DFT results

a-InGaZnO₄ model prepared by cooling at 3 K/ps, O atom (bonded to 2 In and 1 Ga at 1.82 to 2.16 Å) (the lower in coupling of 2 such), quenched sample no. 2, free of defects; r2SCAN meta-GGA (remark: such values missed their lab check; a learned potential made the glass); ¹⁷O quadrupole coupling constant (C_Q): 4.29 MHz; η (EFG): 0.18
HBr adsorbed on amorphous HfO₂ with 6.7 F per nm², coverage 0.84 per nm², reacted: split into Br (on Hf) and H (on O), 1 Br-H bond opened; RPBE-D3//r2SCAN+rVV10 (remark: not checked against measurements; one small patch, and a learned potential made the glass; the surface is metastable, as it has a lower form; other products may be lower); reactive chemisorption energy, gas-phase reference (negative = exothermic): -1.23 eV
Au on Pd(100) in pseudomorphic registry, 2 atomic layers thick; r2SCAN+rVV10 (remark: the slab's magnetism may be an artefact); electron work function: 5.32 eV; d_min between first-ML atoms and substrate Pd: 2.84 Å; first-layer Bader charge per atom: -0.01 e; surface-layer spin moment per atom, magnitude, from Hirshfeld analysis: 0.00 μ_B; d-band center (ε_d) of the topmost layer relative to E_F: -3.58 eV
the reaction cyclo[CCH2CH2CH(O)CHCH2CH2CH]* + O* → cyclo[CCH(O)CH2CH2CCHCH2CH2]* + OH* on Rh(211); r2SCAN+rVV10//rev-vdW-DF2 (remark: not checked against measurements; the slab's lower magnetic state isn't used); ΔE_r (each adsorbed species calculated separately): -0.69 eV
non-crystalline SiO₂ with 4.1 surface OH groups per square nanometer, dicarbonyl(cyclopentadienyl)cobalt adsorbed, cell footprint 1.45 nm², gas pressure set to 10 Pa; transition-state theory on HSE06-D3(BJ)//r2SCAN+rVV10 (remark: not checked against measurements; one patch of a glass that a learned potential made; the slab has a lower form); lg θ_eq for molecular adsorption at 250 °C, with no reactions considered: -5.3
nickel (Ni) (No. 225), magnesium replacing nickel at the pure edge (1/2)⟨110⟩ dislocation, slip vector 1/2⟨110⟩ on (111), line sense along ⟨112⟩, one defect per 8.7 Å of dislocation length; RPBE; distance between Mg and its closest neighboring atom in the bulk: 2.56 Å; net charge on the magnesium atom from Löwdin population analysis, in the bulk: 1.03 e; Hirshfeld-projected atomic moment of magnesium at a bulk site, away from the dislocation: 0.05 μ_B
second transition state for Si–O bond breaking in SiO₂ wet etching by aqueous F⁻ (cluster model Si(OSiH₃)₂(OH)-OH), 3 further explicit waters, etchant at 1 mol/L, associative path; at this point: Si-O breaks and 2 H transfers; B3LYP-D4/C-PCM; Si–O distance to the leaving group: 2.254 Å; unsigned wavenumber of the imaginary mode: 146 cm-1
dissociative attachment of a free electron to SeO₂F (gas phase, products SeO₂⁻ and F); r2SCAN-D4//ωB97X-D3(BJ) (remark: not checked against measurements); thermodynamic threshold energy at 0 K: 0.13 eV
H adatom on acetylacetonate-covered Ru(101̄5) (1.8 ligands nm⁻²), 1.69 nm² cell, acac: acetylacetonate; rev-vdW-DF2 (remark: this method missed its lab check on clean surfaces); ΔE_f (vs. H₂(g)): -0.62 eV
bare Cu(111) as against amorphous SiO₂ with 4.1 × 10¹⁴ OH/cm², initial uptake of bis(diethylamino)silane with no inhibitor, gas-phase precursor at a pressure of 10 Pa; transition-state theory on optB88-vdW//r2SCAN+rVV10 (no better than guessing on published processes) (remark: r2SCAN+rVV10 missed its lab check on sticking probabilities; first steps on ideal surfaces, not a film's selectivity; one patch of a glass that a learned potential made; the reference surface relaxed to a lower form; the slab has a lower form; this approach missed its lab check on selectivity; uptake on Cu(111) may be too high); log10(R_Cu(111)/R_SiO₂) for uptake at 150 °C: 0.0; log10(R_Cu(111)/R_SiO₂) for uptake at 250 °C: 0.0; log10(R_Cu(111)/R_SiO₂) for uptake at 350 °C: 0.3
Pd₂SrSb₂ (No. 129), cell and coordinates from the r²SCAN meta-GGA; r2SCAN meta-GGA; average carrier speed at the Fermi level: 6.23 ×10⁵ m/s
an isolated pair of neutral Na and Si atoms, lowest electronic state found, relative to the separate atoms; scalar-relativistic CCSD(T) (remark: not checked against measurements); pair interaction energy at an interatomic distance of 0.35 Å: 1024.1 eV; pair interaction energy at an interatomic distance of 0.4 Å: 740.0 eV; pair interaction energy at an interatomic distance of 0.45 Å: 557.6 eV; pair interaction energy at an interatomic distance of 0.5 Å: 436.8 eV; pair interaction energy at an interatomic distance of 0.6 Å: 274.0 eV; pair interaction energy at an interatomic distance of 0.7 Å: 158.9 eV